First-principles data

r2SCAN+rVV10 run on NbN(100), bare before modification, with each of 5.2 N per nm² replaced by 3 F, in-plane supercell area: 0.78 nm2 (remark: a rebuilt layer, which a real surface needn't reach; from a provisional projection; the slab may be too thin) finished: mean ICOHP per F–Nb bond, added F with 2 Nb neighbours = -3.46 eV, ICOBI_avg (F–Nb) for added F with 2 F–Nb bonds = 0.38